{"compound": "Hf3Se2Te4", "space_group": "P3m1, #156", "system": "neutral vacant Hf site (VHf) (site 2 of 3), 36 atoms/cell", "method": "LDA", "electronic DOS in a window of about ±0.4 eV centered on the Fermi energy [states/eV per atom]": 0.366}